Crystal, Case, Functional, Remark, Result
MoOCl4* → MoCl4* + O* on Mo(110) precovered with 14.3 Al/nm², periodic surface cell of 1.12 square nanometres, harmonic transition-state theory on r2SCAN+rVV10//rev-vdW-DF2, "the same calculation in rev-vdW-DF2 missed its lab check on clean surfaces' barriers; the saddle has no imaginary mode on a rigid slab; may be too fast, as any rise to the separated fragments isn't counted", common logarithm of the reaction probability per molecule striking the surface from the gas at 300 °C 0.0
reaction Ir(EtCp)(cod)* → Ir(cod)* + (EtCp)* on Ir(211) precovered with 7.7 NH per nm², "1.82 nm² cell, cod: 1,5-cyclooctadiene", harmonic transition-state theory on RPBE//rev-vdW-DF2, "the saddle has no imaginary mode on a rigid slab; any barrier to entering the layer is left out; DFT didn't follow the whole path; may be too fast, as any rise to the separated fragments isn't counted", decadic logarithm of the reactive sticking coefficient at 300 °C in the absence of blocking by the layer -26.6
surface reaction (CH3)2NNH2* → CH3N(CH2)NH2* + H* over Ru(0001) at a chd coverage of 1.9 per nm², "1.59 nm² cell, chd: 1,3-cyclohexadiene", harmonic transition-state theory on optB88-vdW//rev-vdW-DF2, "the same calculation in rev-vdW-DF2 missed its lab check on clean surfaces' barriers; any barrier to entering the layer is left out; may be too fast, as any rise to the separated fragments isn't counted", decadic logarithm of the reactive sticking coefficient at 300 °C in the absence of blocking by the layer 0.0
reaction SiCl4* → SiCl3* + Cl* on Si-terminated IrSi(011) (axes b < a < c) precovered with 2.5 CH2CHCH2 per nm², periodic surface cell of 1.57 square nanometres, harmonic transition-state theory on RPBE//rev-vdW-DF2, "the barrier may be too high, as the path starts above the reactants' lowest state; may be too fast, as any rise to the separated fragments isn't counted", decadic logarithm of the reactive sticking coefficient at 300 °C in the absence of blocking by the layer -22.1
the reaction CoH(PF3)4* → CoH(PF3)3* + PF3* on Co/Si-terminated CoSi(100) precovered with 5.1 CH3 per nm², 1.56 nm² cell, harmonic transition-state theory on RPBE//rev-vdW-DF2, "only an estimate, as no saddle converged; may be too fast, as any rise to the separated fragments isn't counted", decadic logarithm of the reactive sticking coefficient at 300 °C in the absence of blocking by the layer -37.1
elementary step (CH3)2NNH2* → CH3N(CH2)NH2* + H* on the Rh(111) surface precovered by 2.5 Me-amd nm⁻², "1.57 nm² cell, Me-amd: N,N'-dimethylacetamidinate", harmonic transition-state theory on r2SCAN+rVV10//rev-vdW-DF2, "the same calculation in rev-vdW-DF2 missed its lab check on clean surfaces' barriers; any barrier to entering the layer is left out; the slab's lower magnetic state isn't used; may be too fast, as any rise to the separated fragments isn't counted", decadic logarithm of the reactive sticking coefficient at 300 °C in the absence of blocking by the layer 0.0
decomposition of SiH3CH3* into SiH2CH3* and H* over Si-terminated C54 TiSi2(111) with CH3CH(CH3)O preadsorbed at 4.4 × 10¹⁴ cm⁻², periodic surface cell of 1.36 square nanometres, harmonic transition-state theory on optB88-vdW//rev-vdW-DF2, "the same calculation in rev-vdW-DF2 missed its lab check on clean surfaces' barriers; the layer has a lower arrangement that the search missed; the saddle has no imaginary mode on a rigid slab; the surface itself rearranges; counts from the reactant's rearranged layer; the top may be too high, as its layer is in a higher form than the reactant's; the search may have missed a lower arrangement of the layer; may be too fast, as any rise to the separated fragments isn't counted; a reactant or product has no intact minimum", decadic logarithm of the reactive sticking coefficient at 300 °C in the absence of blocking by the layer -13.4
H2* → 2 H* on Al-terminated Al3Ti(110) at 8.6 I nm⁻² precoverage, periodic surface cell of 1.4 square nanometres, harmonic transition-state theory on r2SCAN+rVV10//rev-vdW-DF2, "the same calculation in rev-vdW-DF2 missed its lab check on clean surfaces' barriers; the layer has a lower arrangement that the search missed; the surface itself rearranges; counts from the reactant's rearranged layer; the top may be too high, as its layer is in a higher form than the reactant's; the search may have missed a lower arrangement of the layer; may include a further rebuilding of the surface; a lower path may have been missed; DFT didn't follow the whole path", decadic logarithm of the reactive sticking coefficient at 300 °C in the absence of blocking by the layer -13.0
CO2* → CO* + O* step on Mo3Si(110) with Si termination and 17.0 O per nm² preadsorbed, periodic surface cell of 1.35 square nanometres, harmonic transition-state theory on optB88-vdW//rev-vdW-DF2, "the same calculation in rev-vdW-DF2 missed its lab check on clean surfaces' barriers; the layer has a lower arrangement that the search missed; the surface itself rearranges; counts from the reactant's rearranged layer; the top may be too high, as its layer is in a higher form than the reactant's; the search may have missed a lower arrangement of the layer; may include a further rebuilding of the surface", decadic logarithm of the reactive sticking coefficient at 300 °C in the absence of blocking by the layer -12.4
reaction Si3H8* → SiH3SiHSiH3* + H* on Si-terminated MnP-type RhSi(011) (axes b < a < c) precovered with 10.1 F per nm², periodic surface cell of 1.58 square nanometres, harmonic transition-state theory on rev-vdW-DF2, "this method missed its lab check on clean surfaces' barriers; the layer has a lower arrangement that the search missed; the surface itself rearranges; counts from the reactant's rearranged layer; the top may be too high, as its layer is in a higher form than the reactant's; may include a further rebuilding of the surface; any barrier to entering the layer is left out; DFT didn't follow the whole path", decadic logarithm of the reactive sticking coefficient at 300 °C in the absence of blocking by the layer 0.0
reaction Si2H6* → 2 SiH3* on Ni-terminated δ-Ni2Si(100) (axes b < a < c) precovered with 2.9 PF3 per nm², periodic surface cell of 1.05 square nanometres, harmonic transition-state theory on RPBE//rev-vdW-DF2, "the barrier may be too high, as the path starts above the reactants' lowest state; the saddle has no imaginary mode on a rigid slab; the layer rearranges into a higher form than its reference, and a lower one may exist; the barrier may be too low, as DFT didn't follow the whole path; an earlier saddle may be higher", decadic logarithm of the reactive sticking coefficient at 300 °C in the absence of blocking by the layer -1.3
reaction ScCp3* → Sc(cyclo[CCHCHCHCH])Cp2* + H* on Al/Sc-terminated Al3Sc(111) precovered with 3.4 C2H5 per nm², periodic surface cell of 2.03 square nanometres, harmonic transition-state theory on r2SCAN+rVV10//rev-vdW-DF2, "the same calculation in rev-vdW-DF2 missed its lab check on clean surfaces' barriers; the surface itself rearranges; the layer rearranges into a higher form than its reference, and a lower one may exist; any barrier to entering the layer is left out; may be too fast, as any rise to the separated fragments isn't counted", decadic logarithm of the reactive sticking coefficient at 300 °C in the absence of blocking by the layer -5.1